First-principles data

According to PBEsol+D3, Cd1 Hg1 Mg2 Te4 (space group P3m1, no. 156) has a cell volume per atom of 33.5 Å³/atom. At the PET-OMat-S (machine-learned potential) level, C5 Ti2 W1 Zr2 (space group R3m, no. 160) (-1% uniaxial strain along [0001]) shows a cell volume per atom of 11.3 Å³/atom. According to DFT (r2SCAN), C1 Ge1 (space group P3m1, no. 156) (at 20 GPa) has a cell volume per atom of 10.9 Å³/atom. According to DFT (PBEsol), Ta2AuAl (space group I4/mmm) has a cell volume per atom of 16.5 Å³/atom. At the rMS-RPBEl level, In1 Ni2 Pd1 (space group I-4m2, no. 119) shows a cell volume per atom of 13.9 Å³/atom. At the MACE-MPA-0 (machine-learned potential) level, Ti2TaNbCu2Al10 (space group I4/mmm) shows a cell volume per atom of 15.3 Å³/atom. At the MACE-MPA-0+D3(BJ) (machine-learned potential) level, Ba2Ag2O2Se (space group Immm) shows a cell volume per atom of 21.6 Å³/atom. At the hybrid DFT (HSE06) level, Cl1 Cs2 F5 Na1 Sb1 (space group I4mm, no. 107) shows a cell volume per atom of 21.6 Å³/atom.